At the r2SCAN meta-GGA level, non-crystalline La25.2Si16.8O30.7N27.2 (remark: a learned potential made the glass) shows a static relative permittivity of 20.3.

According to r2SCAN+rVV10, amorphous Al78Ca12Si10 oxide (remark: a learned potential made the glass) has a gravimetric density of 3.047 g/cm³, an E-modulus of 129 GPa, a ⟨CN_cation⟩ of 4.66, an average nearest-neighbor bond length of 1.885 Å and an energy of formation of -3.22 eV per atom.

At the r2SCAN meta-GGA level, amorphous cobalt-iron-silicon-boron (60 at.% Co, 19 at.% Fe, 5 at.% Si and 16 at.% B) (remark: a learned potential made the glass) shows a gravimetric density of 7.969 g/cm³, an average CN of 12.1, an average nearest-neighbor bond length of 2.437 Å and an energy of formation of -0.00500 eV per atom.

At the r2SCAN+rVV10 level, non-crystalline Si-Al-Ti-B-O (cation ratio Si:Al:Ti:B = 75:10:9:6) (remark: a learned potential made the glass) shows a gravimetric density of 2.318 g/cm³, an E-modulus of 57.8 GPa, a ⟨CN_cation⟩ of 3.99, an average nearest-neighbor bond length of 1.642 Å and an energy of formation of -2.96 eV per atom.

At the HSE06 hybrid DFT level, non-crystalline Si-Al-Sc-O (cation ratio Si:Al:Sc = 72:17:11) (remark: a learned potential made the glass) shows a calculated bandgap with tail states of 5.98 eV.

At the r2SCAN with HSE06's shift level, non-crystalline silicon-arsenic-tellurium (10 at.% Si, 32 at.% As and 58 at.% Te) (remark: a learned potential made the glass) shows a n at 1550 nm of 3.873.

At the r2SCAN with HSE06's shift level, non-crystalline Ta-Te-O (cation ratio Ta:Te = 31:69) (remark: a learned potential made the glass) shows a calculated Eg (Tauc) of 3.65 eV and a n at 633 nm of 2.168.

According to r2SCAN+rVV10, non-crystalline Si-Ba-P-O (cation ratio Si:Ba:P = 71:19:10) (remark: a learned potential made the glass) has a gravimetric density of 3.115 g/cm³, an E-modulus of 58.5 GPa, a ⟨CN_cation⟩ of 4.70, an average nearest-neighbor bond length of 1.986 Å and an energy of formation of -2.99 eV per atom.

At the r2SCAN+rVV10 level, non-crystalline Al-Si-B-O (cation ratio Al:Si:B = 71:18:11) (remark: a learned potential made the glass) shows a gravimetric density of 2.824 g/cm³, an E-modulus of 120 GPa, a ⟨CN_cation⟩ of 4.29, an average nearest-neighbor bond length of 1.745 Å and an energy of formation of -3.07 eV per atom.

At the a learned potential level, non-crystalline germanium-tellurium (37 at.% Ge and 63 at.% Te) shows a specific mass of 5.353 g/cm³, a number density of 30.05 atoms/nm³ and a mean coordination number (MCN) of 2.878.

According to r2SCAN meta-GGA, amorphous tungsten-zirconium-boron (77 at.% W, 13 at.% Zr and 10 at.% B) (remark: a learned potential made the glass) has a gravimetric density of 15.74 g/cm³, an average CN of 12.3, an average nearest-neighbor bond length of 2.867 Å and an energy of formation of 0.284 eV per atom.

At the r2SCAN+rVV10 level, amorphous Pb50Ti50 oxide (remark: a learned potential made the glass) shows a gravimetric density of 6.462 g/cm³, an E-modulus of 51.1 GPa, a ⟨CN_cation⟩ of 5.18, an average nearest-neighbor bond length of 2.194 Å and an energy of formation of -2.49 eV per atom.

At the r2SCAN meta-GGA level, non-crystalline Al-Zr-Si-O (cation ratio Al:Zr:Si = 63:25:12) (remark: a learned potential made the glass) shows a static relative permittivity of 11.0.

At the r2SCAN+rVV10 level, amorphous Ge22Sb5Te49Se24 (remark: a learned potential made the glass) shows a gravimetric density of 5.105 g/cm³, an E-modulus of 17.7 GPa, an average CN of 2.57, an average nearest-neighbor bond length of 2.610 Å and an energy of formation of -0.0261 eV per atom.

At the r2SCAN with HSE06's shift level, non-crystalline Si24.6B16.4O29.5N29.5 (remark: a learned potential made the glass) shows a calculated Eg (Tauc) of 4.99 eV and a n at 633 nm of 1.713.

At the r2SCAN meta-GGA level, non-crystalline Hf31.8La3.1O58.6N6.5 (remark: a learned potential made the glass) shows a static relative permittivity of 21.1.

At the r2SCAN meta-GGA level, non-crystalline Sn/Si-doped In2O3 (12 cation % Sn and 5 cation % Si) (remark: a learned potential made the glass) shows a static relative permittivity of 17.0.

According to r2SCAN meta-GGA, non-crystalline Si27.3Mg9.1B5O33.4N25.2 (remark: a learned potential made the glass) has a static relative permittivity of 7.19.

According to r2SCAN meta-GGA, non-crystalline Si-Mg-P-O (cation ratio Si:Mg:P = 66:19:15) (remark: a learned potential made the glass) has a static relative permittivity of 4.52.

According to r2SCAN+rVV10, amorphous C50H29Si11O10 at 1.950 g/cm³ (remark: a learned potential made the glass) has an E-modulus of 84.8 GPa, an average nearest-neighbor bond length of 1.583 Å, an energy of formation of -0.233 eV per atom and a hydrostatic stress (compression positive) of 1.6 GPa.

At the r2SCAN meta-GGA level, amorphous Hf64Al18Zr12Si6 oxide (remark: a learned potential made the glass) shows a static relative permittivity of 17.2.

According to r2SCAN with HSE06's shift, non-crystalline Zr14.7Hf11.8Al10.3O52.4N10.7 (remark: a learned potential made the glass) has a calculated Eg (Tauc) of 3.98 eV and a n at 633 nm of 2.165.

At the r2SCAN with HSE06's shift level, non-crystalline Hf-Zr-Y-O (cation ratio Hf:Zr:Y = 40:36:24) (remark: a learned potential made the glass) shows a calculated Eg (Tauc) of 5.29 eV and a n at 633 nm of 2.111.

At the r2SCAN meta-GGA level, non-crystalline Al-Hf-Si-O (cation ratio Al:Hf:Si = 50:36:14) (remark: a learned potential made the glass) shows a static relative permittivity of 12.5.